Computed values

reconstruction of the clean β-phase Si₃N₄ (0001) face, with 5.3 N removed per nm² and 3 F put in place of each, 1.50 nm² slab cell | r²SCAN+rVV10 (remark: a rebuilt layer, which a real surface needn't reach) | number of broken back bonds per cell: 3
pre-fluorinated monoclinic HfO₂(1̄11) (rearranged, F-bearing) that has lost 0.8 O/nm² and gained 2 F in place of each lost atom, 1.31 nm² slab cell | r²SCAN+rVV10 (remark: a rebuilt layer, which a real surface needn't reach) | number of broken back bonds per cell: 1
Si(110) with a full top-site H termination (one H per top Si atom) after adsorbing 3.2 HCl per nm², 1.25 nm² slab cell | r²SCAN+rVV10 (remark: a rebuilt layer, which a real surface needn't reach) | number of broken back bonds per cell: 4
initially bare AlN(10-10), after replacing 4.3 N per nm² by 3 Br each, 0.93 nm² cell | r²SCAN+rVV10 (remark: a rebuilt layer, which a real surface needn't reach) | number of broken back bonds per cell: 1